The band of the Si-O stretch of OH bonded to Si (mixed with the bend of OH bonded to Si; motion of the slab's own bonds; the lower in wavenumber of 2 such; 3 modes per cell) at the reacting site before the step O-SiMe3* + [AlMe2(OiPr)]2 → O-Al2Me3(OiPr)2* + SiMe4 (earlier: SiMe3(NMe2) binds at O-H and loses NMe2 as HNMe2) on (101)-oriented alpha-cristobalite SiO2 with 4.9 Q3 Si-OH surface sites per nm² (computational cell 1.6 nm² in area) was studied in r²SCAN+rVV10, where its bond length averaged over the stretching bonds equals 1.629 angstrom, its longitudinal Cartesian force constant between the bonded atoms equals 26.6 eV/Å² and its band composition (share of the assigned motion) equals 43 %.